Calculated properties

Crystal; Case; Method; Remark; Result
bare AlN(10-10); "C atom (in C2H7Si; bonded to 3 H and Si; one of 2 alike) of reacted SiHMe3 (split into C2H7Si (on Al and N) and CH3 (on Al)), coverage 1.08 per nm²"; r²SCAN ΔSCF on r²SCAN+rVV10 geometries; "its lab check passed, but had no case like this; other products may be lower"; C 1s core ionization energy (relative to the vacuum level of the surface with no adsorbate, calibrated using one experimental peak) 289.17 eV
Si(100)-(2×1) with two H atoms per dimer, one at each end; "C atom (in C2H5O; bonded to 3 H and C) of reacted MeCHO (turned into C2H5O (with H from the slab, on Si)), areal coverage of 0.85 per square nanometer"; PBEsol ΔSCF on r²SCAN+rVV10 geometries; other products may be lower; C 1s core ionization energy (relative to the vacuum level of the surface with no adsorbate, calibrated using one experimental peak) 289.65 eV
clean (110) surface of RuAl; C atom (bonded to 3 H and Al) of intact adsorbed AlMeCl2, areal coverage of 1.00 per square nanometer; RPBE ΔSCF on r²SCAN+rVV10 geometries; "its lab check passed, but had no case like this; at best metastable, as a reacted form is lower"; carbon 1s electron binding energy below the Fermi level after calibration against a single experimental peak 283.05 eV
SiO2 (amorphous, dried, strained and exposed Si, free OH: 1.4/nm²); C atom (bonded to 3 H and C) of intact adsorbed BuNH2, areal coverage of 0.69 per square nanometer; r²SCAN ΔSCF on r²SCAN+rVV10 geometries; "its lab check passed, but had no case like this; one small patch, and a learned potential made the glass; the surface is metastable, as it has a lower form"; C 1s core ionization energy (relative to the vacuum level of the surface with no adsorbate, calibrated using one experimental peak) 290.40 eV
hydroxylated monoclinic HfO2 (-111) facet with 2.3 terminal OH and 2.3 μ-OH groups per nm²; "C atom (bonded to 3 H and Si; one of 6 alike) of intact adsorbed SiMe3(NHSiMe3), areal coverage of 0.76 per square nanometer"; r²SCAN ΔSCF on r²SCAN+rVV10 geometries; its lab check passed, but had no case like this; C 1s core ionization energy (relative to the vacuum level of the surface with no adsorbate, calibrated using one experimental peak) 289.29 eV
adsorbate-free Ru(0001); C atom (bonded to 3 H, and to 3 Ru of the surface) of intact adsorbed CH3, areal coverage of 0.99 per square nanometer; PBEsol ΔSCF on r²SCAN+rVV10 geometries; -; carbon 1s electron binding energy below the Fermi level after calibration against a single experimental peak 284.22 eV
amorphous Al2O3 with 7.2 OH per nm²; C atom (bonded to 3 H and C) of intact adsorbed MeCHO, coverage 0.90 per nm²; HSE06 ΔSCF on r²SCAN+rVV10 geometries; "one small patch, and a learned potential made the glass; the surface is metastable, as it has a lower form; at best metastable, as a reacted form is lower; less sure, as electrons probably drifted into a level that the hole pulls down"; C 1s core ionization energy (relative to the vacuum level of the surface with no adsorbate, calibrated using one experimental peak) 291.63 eV
Mo(110)-(2×1) with 0.5 ML of O in threefold hollow sites; "C atom (bonded to 3 H and C; C-C 1.52 Å; one of 2 alike) of intact adsorbed GaEt3, areal coverage of 0.89 per square nanometer"; PBEsol ΔSCF on r²SCAN+rVV10 geometries; "its lab check passed, but had no case like this; at best metastable, as a reacted form is lower"; carbon 1s electron binding energy below the Fermi level after calibration against a single experimental peak 283.75 eV